Calculated properties

According to r2SCAN+rVV10, a fully strained (unrelaxed in-plane) epitaxial Al layer on Ir(100) (remark: this method missed its lab check on wetting) has a layer 1 addition energy per atom, relative to the equilibrium bulk metal (negative: wets) of -1.49 eV, a ΔE per atom for adding monolayer 2 from unstrained bulk metal of -0.22 eV, a ΔE per atom for adding monolayer 3 from unstrained bulk metal of -0.01 eV, an areal energy cost of depositing the first monolayer from the bulk metal (negative if favorable) of -3.25 J/m², a per-atom atomization energy of the first adsorbed monolayer, to free atoms and the bare substrate of 5.23 eV and a subsurface burial energy of the first monolayer, per atom (negative if burial is favored) of -0.13 eV. According to rev-vdW-DF2, Sc(cyclo[CCHCHCHCH])CpCl adsorbed on Al/Sc-terminated Al3Sc(111) (remark: this method missed its lab check) has an E_form using solid Sc and CH4, HCl and H2 gases as references of 5.77 eV. According to DFT-LDA, tetragonal P42/nmc HfO2 with Ce substituting 6.25% of the cations (lattice-matched to the polar phase's (111) plane under +1% biaxial strain, own minimum-energy orientation, cation disorder from a single Hf30Ce2O64 SQS) (remark: not checked against measurements; the tetragonal cell is distorted, and is tetragonal only on average) has a theoretical Eg (counting any defect levels) of 2.30 eV. At the r²SCAN level, Σ3 (112)[1-10] symmetric tilt grain boundary of CsCl-structured NiAl with substitutional S on Al sites (boundary loaded with 1.24 solute atoms per nm²) (remark: not checked against measurements) shows an E_seg (best site, relative to the matching site in bulk NiAl, negative if bound) of -0.82 eV. According to transition-state theory on optB88-vdW//r2SCAN+rVV10 (no better than guessing on published processes), the initial uptake of trimethylaluminium after the inhibitor (dimethylamino)trimethylsilane (100 Pa; a layer with a one-molecule gap in each cell wherever it stays) on clean W(110) vs. amorphous SiO2 with 4.1 OH/nm² (P_prec = 10 Pa) (remark: r2SCAN+rVV10 missed its lab check on sticking probabilities; first steps on ideal surfaces, not a film's selectivity; one patch of a glass that a learned potential made; the slab has a lower form; this approach missed its lab check on selectivity; uptake on SiO2 is rough; uptake on W(110) may be too high) has a log10 of the ratio of the uptake rate on W(110) to that on SiO2 at 150 °C of 2.6 and a log10 of the ratio of the uptake rate on W(110) to that on SiO2 at 250 °C of 3.3. At the ωB97M-V/SMD//B3LYP-D4 with no outer waters and a literature proton hydration energy level, the deprotonation of [MoO2(C3H3O4)(OH)(H2O)] to [MoO2(C3H2O4)(OH)(H2O)]⁻ and H⁺ in aqueous solution (ligand, in any protonation state: malonate) (remark: this method missed its lab check; the method's mean absolute error on like measurements is 4.1 log units) shows an ionisation constant pKa at 25 °C of -3.3 and a ΔrG⦵(25 °C) of -18.8 kJ mol⁻¹. According to HSE06 on r2SCAN+rVV10 geometries, an isolated slab with 8 metal-atom layers built from bulk ferroelectric Pca21 Hf0.5Zr0.5O2 in the (010) orientation (Ps along c, interleaved Hf and Zr atomic layers, nothing adsorbed) (remark: not checked against measurements) has a surface formation energy (mean of both faces) of 1.83 J/m², an excess energy over the monoclinic bulk crystal (space group P21/c) of 445.4 meV per cation, an energy of the uncleaved crystal above the bulk monoclinic phase (space group P21/c) of 66.5 meV per cation and a magnitude of the vacuum-level step across the film of 0.00 eV. At the rev-vdW-DF2 level, Mo 3-atom cluster on dimerized Si(100)-(2×1) carrying a single H on every dimer atom (lowest energy found, reactions with the surface allowed) (remark: the same calculation in r2SCAN+rVV10 missed its lab check; an atom lies within the surface; includes the cost of raising sunken adatoms to the surface; it reacts with the surface, and a lower structure may well be missing) shows an average adatom–adatom binding energy per atom of the cluster, isolated-adatom reference (positive = attractive) of 1.30 eV. According to RPBE-D3//r2SCAN+rVV10, Si2Cl6 adsorbed on amorphous SiO2 with 4.1 OH per nm² (coverage 0.69 per nm², intact) (remark: the same calculation in r2SCAN+rVV10 missed its lab check; one small patch, and a learned potential made the glass; the surface is metastable, as it has a lower form) has an E_slab+ads − E_slab − E_ads,free of -0.72 eV. According to r2SCAN-D4//PBE0-D3(BJ), the gas-phase reaction HfCp(NMe2)3 + NH3 → HfCp(NH2)(NMe2)2 + HNMe2 (remark: not checked against measurements; the barrier from the reactants' complex may be much higher) has a ΔH^‡ at 298 K for one step, referenced to isolated reactants of 23.7 kJ mol⁻¹. At the RPBE level, Ru (P63/mmc) (under a constant hydrostatic pressure of 8 GPa, in shear on (0001) along [1-100], other stresses relaxed, stress and strain counted from the hydrostatic state) (remark: not checked against measurements) shows an ideal shear strength (first maximum of the true stress) of 17.3 GPa and an engineering shear strain at peak shear stress of 12.2 %. According to r²SCAN, a Zn atom (bonded to 4 O at 1.96 to 2.26 Å) in low-density non-crystalline InGaZnO4 (mass density 5.53 g/cm³) (quenched sample no. 4, free of defects) (remark: such values missed their lab check; a learned potential made the glass) has a ⁶⁷Zn quadrupolar coupling constant C_Q of 30.1 MHz and a ηQ of 0.27. According to TASK on r2SCAN geometries, InP (F-43m) with Si on 1.56% of the In sites (3.1×10²⁰ cm⁻³) (periodic array of neutral dopants, at the undoped r2SCAN+rVV10 lattice, no spin-orbit coupling) (remark: not checked against measurements; the band is ill-defined at some k-points) has a band velocity at EF normalised to the undoped value after correction for band folding by the dopant array of 0.91, an unfolded spectral weight at the Fermi level of 87 %, a relative Si weight in the band's Fermi-surface states of 3.0 % and a host band weight on the substitution site before doping (at the Fermi surface) of 0.8 %. According to RPBE//rev-vdW-DF2, the loss of one H atom from adsorbed CH3NH2 to the Mo(110) surface, leaving CH2NH2* and H* (remark: not checked against measurements) has a reaction energy for separately adsorbed reactants and products of -0.25 eV. At the RPBE level, the edge dislocation with b = 1/3⟨11-20⟩ and a prismatic glide plane in hexagonal cobalt (P63/mmc, #194) (1/3⟨11-20⟩(1-100) slip system, dislocation line along [0001], dipole supercell with cores 20 Å apart) (remark: not checked against measurements; includes a splitting whose width the cell sets) shows a dislocation core energy with the core cutoff radius set to b of 0.314 eV/Å. At the rev-vdW-DF2//r2SCAN+rVV10 level, the reaction Al(acac)* + F* + Sn(acac)2(g) → Al(acac)2* + SnF(acac)(g) at a top Al atom (originally bonded to 5 F) on α-AlF3(11-20) (1.39 nm² cell) (remark: not checked against measurements; a state may be metastable) shows a ΔE_rxn for the ligand-uptake step of -0.46 eV.